Ba₂CoMoO₆ (#225) by a learned potential, Reuss's bound at 300 K, on a structure that the potential relaxed and DFT didn't => Reuss bulk modulus at 300 K by a learned potential 139.9 GPa